At the level of a mean-field microkinetic model on optB88-vdW//rev-vdW-DF2 (worse than guessing on published processes), a Rh(100) substrate under thermal ALD cycles of Rh(MeCp)(chd) followed by N2H4 (doses: 10 Pa for 2 s then 100 Pa for 10 s, with 5 s purges, chd: 1,3-cyclohexadiene) (remark: this model missed its lab check; the model has no sink for the precursor's carbon, so any that stays limits growth; no growth of Rh, with solid C favoured; that may be false, as this functional puts deposition too far uphill) shows a net Rh deposition per ALD cycle at 100 °C of 0.00 atoms/nm², a net Rh deposition per ALD cycle at 200 °C of 0.00 atoms/nm² and a net Rh deposition per ALD cycle at 300 °C of 0.0097 atoms/nm².